We ran optB88-vdW//rev-vdW-DF2 on the reaction Mo(PhEt)2* → Mo(cyclo[C(CHCH3)CHCHCHCHCH])(PhEt)* + H* on Mo(321) precovered with 5.4 CO per nm² (1.67 nm² cell, PhEt: ethylbenzene) (remark: the same calculation in rev-vdW-DF2 missed its lab check on clean surfaces' barriers; an adsorbate's ring lies on the surface, and has nearly left its metal; the barrier may be too low, as DFT didn't follow the whole path) and found that its activation barrier from the adsorbed reactant is 0.82 eV. When Ir(acac)(CO)2* → Ir(CH3C(O)CC(CH3)O)(CO)2* + H* on Ir(111) with an O precoverage of 7.4 per nm² (1.61 nm² cell, acac: acetylacetonate) is calculated with rev-vdW-DF2 (remark: this method missed its lab check on clean surfaces' barriers; the barrier may be far too high, as the path may not begin at the reactant's lowest pose), the activation barrier from the adsorbed reactant is 1.61 eV. We ran rev-vdW-DF2 on CH3CH2OH* → CH2CH2OH* + H* on EtCp-precovered Rh(111) (1.9 EtCp/nm²) (slab area 1.57 × 10⁻¹⁴ cm² per cell) (remark: this method missed its lab check on clean surfaces' barriers) and found that its activation barrier from the adsorbed reactant is 0.73 eV and its reverse activation barrier from the separately adsorbed products is 0.75 eV.